Simulation summary

According to DFT-r2SCAN, tetragonal Ti$_{2}$PdPtZn$_{2}$In$_{2}$ [P$\bar{4}$m2] has a formation enthalpy of -0.43 eV atom⁻¹.
At the AM05+SOC level, MoPtAl2 [P4/mmm] shows a formation enthalpy of -0.55 eV atom⁻¹.
According to DFT-PBEsol, cubic vanadium telluride (V$_{3}$Te) [Pm$\bar{3}$m] has a formation enthalpy of 0.03 eV atom⁻¹.
According to DFT-r2SCAN, SrAuZn2Sn [I4mm] has a formation enthalpy of -0.49 eV atom⁻¹.